First-principles data

| compound | space group | theory | remark | energy of mixing from Tl2CuCl2Br2 and In2CuCl2Br2 in the I4/mmm structure [meV/atom] |
|---|---|---|---|---|
| Tl3InCu2Cl4Br4 | Amm2 | DFT-r2SCAN | doubtful: it includes the strain energy of another functional's geometry | -3.075 |